compound	system	method	electronic energy difference E(quartet) − E(doublet) [eV]
gaseous Fe(dmbd)(CO)3⁺	doublet, cation of: tricarbonyl(2,3-dimethylbutadiene)iron	B2GP-PLYP-D3(BJ)//ωB97X-D3(BJ)	1.31
gaseous Pd(OH)(hfac)⁺	doublet, cation of: (hexafluoroacetylacetonato)(hydroxo)palladium	r2SCAN-D4//ωB97X-D3(BJ)	1.07